DFT (PBE) run on tetragonal C1 O4 Sn1 [I-4] finished: lattice constant a = 4.842 Å, lattice constant c = 6.725 Å, density = 4.101 g/cm³, mean distance to the nearest neighbour = 1.504 Å, shortest distance between two atoms = 1.404 Å
DFT (PBE) run on Fe [I4/mmm], Cu substituting for Fe, 1 in 32 finished: lattice constant a = 2.426 Å, lattice constant c = 3.685 Å, mean distance from the doped site to its 12 nearest neighbours = 2.519 Å, change in volume per atom = 0.679 %
DFT (PBE) run on S2 Sn1, substitutional arsenic impurity at the sulfur site in a sheet, 1-in-24 replacement finished: lattice constant a = 3.701 Å, height between the outermost atoms = 3.249 Å, mean distance from the doped site to its 3 nearest neighbours = 2.749 Å, change in area per atom = 0.108 %
DFT (PBEsol) run on monoclinic As1 Ga5 P4 [Cm] finished: lattice constant a = 12.85 Å, lattice constant b = 3.879 Å, lattice constant c = 9.492 Å, density = 4.416 g/cm³, mean distance to the nearest neighbour = 2.362 Å, β of the conventional cell = 119.5 °
PBE+D3(BJ) run on Ga4Te2SeS [Cm] finished: lattice constant a = 16.30 Å, lattice constant b = 3.906 Å, lattice constant c = 6.687 Å, density = 5.050 g/cm³, mean distance to the nearest neighbour = 2.480 Å, β of the conventional cell = 94.90 °
DFT (PBE) run on wurtzite CdTe [P6_3mc] finished: lattice constant a = 4.682 Å, lattice constant c = 7.678 Å; vs lab value: a = 4.57, c = 7.47 Å (wurtzite, 298 K)
r2SCAN+rVV10 run on hexagonal GeSb4Te7 [P-3m1] finished: lattice constant a = 4.269 Å, lattice constant c = 24.07 Å; vs lab value: a = 4.25, c = 23.852 Å (trigonal)
DFT (PBE) run on B1 Cs1 Na2 O3, film, in (100) orientation,, ~9 Å thick finished: lattice constant a = 5.675 Å, lattice constant b = 6.322 Å, mean distance to the nearest neighbour = 1.906 Å, height between the outermost atoms = 7.854 Å
DFT (PBEsol) run on rhombohedral Ge7 Si1 [R3] finished: lattice constant a = 9.744 Å, lattice constant c = 6.000 Å
DFT (PBEsol) run on tetragonal Cd1 Mg1 Te2 [P-4m2], substitutional antimony impurity at the tellurium site, 1-in-16 replacement finished: lattice constant a = 4.578 Å, lattice constant c = 6.447 Å, mean distance from the doped site to its 4 nearest neighbours = 2.758 Å, change in volume per atom = -0.013 %
DFT (PBEsol) run on orthorhombic Si1 Ti1 [Cmmm], substitutional zirconium impurity at the titanium site, biaxial ε_∥ = +1.2% on (100), doping level 1/16 finished: lattice constant a = 3.610 Å, lattice constant b = 4.176 Å, lattice constant c = 3.831 Å, mean distance from the doped site to its 12 nearest neighbours = 2.809 Å, change in volume per atom = 1.095 %
PBE+D3(BJ) run on rhombohedral S3 Te1 W2 [R3m], substitutional vanadium impurity at the tungsten site (next to 3 S and 3 Te), 1-in-8 replacement finished: lattice constant a = 3.242 Å, lattice constant c = 37.13 Å, mean distance from the doped site to its 6 nearest neighbours = 2.505 Å, change in volume per atom = -0.672 %
DFT (r2SCAN) run on cubic Laves phase HfZn2, substitutional tungsten impurity at the hafnium site, 1-in-8 replacement finished: lattice constant a = 7.226 Å, mean distance from the doped site to its 16 nearest neighbours = 2.985 Å, change in volume per atom = -2.012 %
DFT (PBE) run on tetragonal Al4 Cu1 Ir1 [I422] finished: lattice constant a = 6.075 Å, lattice constant c = 5.008 Å, density = 6.536 g/cm³, mean distance to the nearest neighbour = 2.569 Å, shortest distance between two atoms = 2.504 Å
DFT (PBE) run on Al4SbAs3 [P-43m] finished: lattice constant a = 5.858 Å, density = 3.754 g/cm³, mean distance to the nearest neighbour = 2.523 Å, mean distance from Al to its 4 nearest neighbours = 2.538 Å
DFT (PBE) run on tetragonal Al1 Ba2 O6 Ta1 [P4/mmm], substitutional tin impurity at the aluminum site, 1-in-4 replacement finished: lattice constant a = 4.065 Å, lattice constant c = 8.108 Å, mean distance from the doped site to its 6 nearest neighbours = 2.103 Å, change in volume per atom = 1.865 %